Within r²SCAN, AlNb4SiC2 (space group P-6m2, no. 187) is found to have a formation energy of -0.6 eV/atom.
La2SbTe (space group R-3m, no. 166) was studied in DFT-LDA, where its formation energy equals -1.5 eV/atom.